Simulation summary

sulfur-bridged silicon dimer terminated by NC– (left) and –F (right) at a strain of +2% by VASP (PBE, half hole) → N 1s chemical shift -1.20 eV, Si 2p binding energy shift of the right atom 1.31 eV